DFT results

r²SCAN+rVV10 predicts that the reaction Si-N + HBr → Si-Br + H-N of one molecule with one Si-N bond in vitreous Hf2Si2O5N2 (after reaction, 1.72 Å bond chosen as representative, attacked site SiO_2N_2, leaving N bound to 3 Si at 109° and 128° to the reacting bond) (remark: a learned potential made the glass; other bonds change too; the molecule splits at another bond first; the attacked bond doesn't fully break) has a net Bader charge of the silicon atom under attack of 3.09 e, a q_Bader(leaving N) of -2.09 e, a Bader charge of the molecule-derived Br of -0.66 e and a Bader charge on the transferred H atom of 0.51 e.
r²SCAN+rVV10 gives the reaction Si-N + HBr → Si-Br + H-N of one molecule with one Si-N bond in amorphous Si4O5N2 (at one 1.73 Å bond picked as typical, with the attacked Si bonded to 3 O and 1 N, and the leaving N to 3 Si at angles of 111° and 117° to the bond, before the molecule comes) (remark: a learned potential made the glass) a net Bader charge of the silicon atom under attack of 3.22 e and a q_Bader(leaving N) of -2.31 e.
r²SCAN+rVV10 predicts that the reaction Si-Si + HBr → Si-Br + H-Si of one molecule with one Si-Si bond in amorphous Si:H at 10 at.% H concentration (cell composition H12Si108) (at one 2.33 Å bond picked for a low transition state, with the attacked Si bonded to 4 Si, and the leaving Si to 4 Si at angles of 89°, 111° and 134° to the bond, with the molecule beside it, before it reacts) (remark: a learned potential made the glass) has a net Bader charge of the silicon atom under attack of -0.03 e, a q_Bader(leaving Si) of 0.02 e, a Bader charge of the molecule-derived Br of -0.20 e and a Bader charge on the transferred H atom of 0.12 e.
r²SCAN+rVV10 gives the reaction Si-C + CH3OH → Si-OCH3 + H-C of one molecule with one Si-C bond in organosilicate glass (SiCOH) with 25% of its bridges as Si-CH2-Si (Si32C16O48H32 model) (pre-reactive complex, one typical scissile bond (1.88 Å), attack at Si bearing 2 O and 2 C, leaving-group C attached to 2 H and 2 Si at 107°, 108° and 118° to the scissile bond) (remark: the glass is a bond-switching model) a net Bader charge of the silicon atom under attack of 3.03 e, a q_Bader(leaving C) of -1.46 e, a Bader charge of the molecule-derived O of -1.18 e and a Bader charge on the transferred H atom of 0.61 e.
r²SCAN+rVV10 predicts that the reaction Si-O + H2S → Si-SH + H-O of one molecule with one Si-O bond in borophosphosilicate glass with a 3:2:14 molar ratio of boron to phosphorus to silicon (model composition Si28B6P4O75) (at one typical 1.61 Å bond of the attacked SiO4 unit, leaving O shared by 2 Si with a bond angle of 150°, product-state values) (remark: the glass is a bond-switching model) has a net Bader charge of the silicon atom under attack of 3.14 e, a q_Bader(leaving O) of -1.46 e, a Bader charge of the molecule-derived S of -0.73 e and a Bader charge on the transferred H atom of 0.65 e.
r²SCAN+rVV10 predicts that the reaction Si-CH3 + HBr → Si-Br + CH4 of one molecule with one Si-CH3 bond in hydrogenated a-SiC containing 42 atom % H (Si40C44H60 supercell) (at one 1.88 Å bond picked for a low transition state, with the attacked Si bonded to 4 C, and the leaving C to 3 H and 1 Si at angles of 106°, 108° and 120° to the bond, with the molecule beside it, before it reacts) (remark: the glass is a bond-switching model) has a net Bader charge of the silicon atom under attack of 2.78 e, a q_Bader(leaving C) of -0.72 e, a Bader charge of the molecule-derived Br of -0.16 e and a Bader charge on the transferred H atom of 0.16 e.
r²SCAN+rVV10 gives the reaction Si-OH + HBr → Si-Br + H2O of one molecule with one Si-OH bond in amorphous SiO2 with one OH group to six Si (modelled as Si36O75H6) (at one 1.62 Å bond picked for a low transition state, with the attacked Si bonded to 4 O, and the leaving O to 1 H and 1 Si at an angle of 124° to the bond, at the transition state) (remark: the glass is a bond-switching model) a net Bader charge of the silicon atom under attack of 3.20 e, a q_Bader(leaving O) of -1.42 e, a Bader charge of the molecule-derived Br of -0.67 e and a Bader charge on the transferred H atom of 0.67 e.
r²SCAN+rVV10 predicts that the reaction Si-N + HBr → Si-Br + H-N of one molecule with one Si-N bond in amorphous silicon nitride with excess silicon and 13 at.% incorporated H (SiN:H, simulated as Si52N56H16) (at one 1.73 Å bond picked as typical, with the attacked Si bonded to 1 H and 3 N, and the leaving N to 1 H and 2 Si at angles of 107° and 149° to the bond, in the product) (remark: the glass is a bond-switching model; the molecule falls apart with no barrier; the attacked bond doesn't fully break) has a net Bader charge of the silicon atom under attack of 2.92 e, a q_Bader(leaving N) of -1.75 e, a Bader charge of the molecule-derived Br of -0.68 e and a Bader charge on the transferred H atom of 0.46 e.